HSE06 + SOC predicts that mobile electrons in AlGaMgTeSe3 (P1) has a Seebeck coefficient at 300 K (doping 1e+18 per cm³) of -315 μV/K, a Seebeck coefficient at 300 K (doping 1e+19 per cm³) of -145 μV/K, a Seebeck coefficient at 300 K (doping 1e+20 per cm³) of -76 μV/K and a Seebeck coefficient at 300 K (doping 1e+21 per cm³) of -29 μV/K. DFT-r2SCAN gives TiYSbO6 (P312) (for T = 600 K) a cubic forces at classical thermal displacements percent of harmonic of 21, a four phonon percent of heat carrying phonons scattering of 7 and a tunnelling percent of conductivity of 11. r2SCAN and HSE06 predicts that PtPdF6 (R-3) has a strongest infrared line of 552 cm-1, a strongest infrared line's intensity of 1050 km/mol, a total infrared intensity of 1916 km/mol and a highest polar longitudinal frequency of 633 cm-1. DFT-r2SCAN predicts that zircon-type terbium arsenate has a rms displacement along one axis at 0 K (Tb) of 0.030 Å, a rms displacement along one axis at 0 K (As) of 0.033 Å and a rms displacement along one axis at 0 K (O) of 0.058 Å. r2SCAN+U gives CrGeNbO6 (P42nm) (for T = 300 K) a frequency below which heat is carried (50%) of 98 cm-1 and a frequency below which heat is carried (90%) of 261 cm-1. r2SCAN + SOC gives mobile electrons in MgBaAs2 (Fmm2) (remark: The undoped crystal's own electrons and holes change the coefficient by 10 μV/K or more up to 10¹⁹ per cm³ at 300 K, up to 10¹⁹ at 600 K and up to 10²⁰ at 900 K, and the second set's often at heavier doping and lower temperature too. Those values hang on the gap, and on giving electrons and holes the same relaxation time. r2SCAN usually makes a gap too narrow. HSE06 gives these bands a gap of 0.12 eV) a Seebeck coefficient at 900 K (doping 1e+18 per cm³) of -106 μV/K, a Seebeck coefficient at 900 K (doping 1e+19 per cm³) of -106 μV/K and a Seebeck coefficient at 900 K (doping 1e+20 per cm³) of -101 μV/K. DFT-r2SCAN gives Ca3Al2O6 (I4/mmm) (at 600 K) a median free path (heat carriers) of 1.9 nm, a median speed (heat carriers) of 4.5 km/s and a median lifetime (heat carriers) of 0.48 ps. r2SCAN + SOC predicts that Sb8Se3S9 (P-1) (remark: The undoped crystal's own electrons and holes change the coefficient by 10 μV/K or more up to 10¹⁸ per cm³ at 900 K, and the second set's often at heavier doping and lower temperature too. Those values hang on the gap, and on giving electrons and holes the same relaxation time. r2SCAN usually makes a gap too narrow. In the DFT code and without spin-orbit coupling, HSE06 gives these bands a gap of 1.68 eV) has a undoped conductivity over relaxation time (600 K) of 4.4e-05 ×10¹⁸ per Ω m s and a undoped conductivity over relaxation time (900 K) of 0.0047 ×10¹⁸ per Ω m s.